Computed values

Calculations on Fe2TeSeS2 (Pm, no. 6) with mBEEF yield an excess enthalpy over a mechanical mixture of P2/m FeSeS and P2/m FeTeS of 18.75 meV per atom.